TiN(100) (clean surface), reaction [C4H9S]* + Ru(EtCp)(dmpd) → dmpd* + [C4H9S]Ru(EtCp) (Ru(EtCp)(dmpd) = (2,4-dimethylpentadienyl)(ethylcyclopentadienyl)ruthenium) at a full inhibitor layer of butanethiol (bound by BuSH → C4H9S* + ½ H2; 5.6 per nm²), less one molecule per cell,, 1.78 nm² slab cell, gas phase at 10 Pa by transition-state theory on r²SCAN+rVV10 (remark: not checked against measurements; from a constrained structure, not a true saddle; the reference layer relaxed to a lower form; with estimated vibrations) -> log10 of the reaction probability per collision (250 °C) -55.9
bare W(110), reaction SiH2I2 → SiH2I* + I* at a full inhibitor layer of (dimethylamino)trimethylsilane (bound by SiMe3(NMe2) → SiC5H14N* + ½ H2; 2.0 per nm²), less one molecule per cell,, 1.48 nm² cell, gas at 10 Pa by transition-state theory on r²SCAN+rVV10 (remark: not checked against measurements; an upper limit; with estimated vibrations) -> log10 of the reaction probability per collision (400 °C) 0.0
clean Mo(110), reaction SiH2(NEt2)2 → SiH(NEt2)2* + H* (SiH2(NEt2)2 = bis(diethylamino)silane), 1.12 nm² slab cell, gas phase at 10 Pa by transition-state theory on r²SCAN+rVV10 (remark: this method missed its lab check on sticking probabilities; an upper limit; no saddle was found) -> log10 of the reaction probability per collision (250 °C) 0.0
a-Si3N4 with 4.3 NH2/nm² and 4.3 NH/nm², reaction Mo(PhEt)2 → Mo(PhEt)* + PhEt (Mo(PhEt)2 = bis(ethylbenzene)molybdenum) at a full inhibitor layer of butanal (bound by butanal → C4H8O*; 0.9 per nm²), 1.16 nm² slab cell, gas phase at 10 Pa by transition-state theory on optB88-vdW//r²SCAN+rVV10 (remark: not checked against measurements; from a constrained structure, not a true saddle; its edge-sharing tetrahedra may be unusually reactive; one patch of a glass that a learned potential made; the slab has a lower form; with estimated vibrations) -> log10 of the reaction probability per collision (250 °C) -11.8
bare Ru(0001), reaction Hf(NO3)4 → HfN4O12* (with its ring open) at a full inhibitor layer of butanethiol (bound by BuSH → C4H9S* + ½ H2; 5.7 per nm²), 1.57 nm² cell, gas at 10 Pa by transition-state theory on r²SCAN+rVV10 (remark: not checked against measurements; an unconfirmed saddle; the inhibitors move aside, over an unknown barrier; with estimated vibrations) -> log10 of the reaction probability per collision (250 °C) -21.6